rev-vdW-DF2 gives the bond-breaking step MoF6* → MoF5* + F* on fluorine-precovered molybdenum (110), 10.7 F nm⁻² (A = 1.12 nm²) (remark: this method missed its lab check on clean surfaces' barriers; the layer rearranges into a higher form than its reference, and a lower one may exist; an adsorbed state may be short-lived; it may split as it lands; the layer has a lower arrangement that the search missed; DFT didn't follow the whole path) a reverse activation energy relative to the separately adsorbed products of 1.52 eV.